DFT results

At the HSE06 level, a complex of substitutional scandium on the silicon site and substitutional gallium on the silicon site in 4H-silicon carbide (P63mc) (4H polytype, charge -1, spin 1/2, on the hexagonal site of Si and the quasi-cubic site of Si, about Cs symmetry, nucleus: Sc with 4 C at 2.10 to 2.17 Å, part of the defect, 2.12 Å from the atom with the most spin) (remark: transition-metal guests' couplings missed their lab check) shows a ⁴⁵Sc isotropic hfc constant of 48.8 MHz and an axial ⁴⁵Sc HFC parameter b (A_∥ = A_iso + 2b) of 33.0 MHz.